DFT results

When the dissociation of adsorbed AlF$_3$ into adsorbed AlF$_2$ and F on the Al/Rh-terminated RhAl(110) surface is calculated with rev-vdW-DF2 (remark: this method puts whole depositions too far uphill), the reaction energy (each species adsorbed separately) is 0.57 eV.